Computed values

Sc2AlRu [P4/mmm] | r²SCAN (remark: doubtful: the cell and its end members may not have kept one structure) | formation energy referenced to the Pm3̄m phases of ScRu and ScAl -47.17 meV per atom